With GGA-PBEsol, we obtain for LuYAl2O6 in P-3m1 a minimum optical phonon frequency ω<sub>min</sub> at the Γ point (imaginary modes negative) of 96.18 cm^-1.
With MACE-MPA-0 (machine-learned potential), we obtain for C<sub>2</sub>TaZr in No. 25 (ε<sub>biax</sub> = +0.5% in the (010) plane) a mean atomic volume of 12.6 Å3/atom.
With r²SCAN+SOC, we obtain for F<sub>3</sub>In in No. 221 a bulk modulus of 97 GPa.
Calculations on Bi<sub>2</sub>Li<sub>3</sub>Sn<sub>2</sub> in No. 12 with GGA-PBE yield a calculated bandgap energy of 0.00 eV.